tetragonal Rb2CuAuC4 in #123 was studied in PBEsol, where its shear modulus (Hill average) equals 16.67 GPa, its Young's modulus (Hill average) equals 43.13 GPa, its elastic constant C11 equals 26.50 GPa, its elastic constant C12 equals 14.66 GPa and its elastic constant C13 equals 0.69 GPa.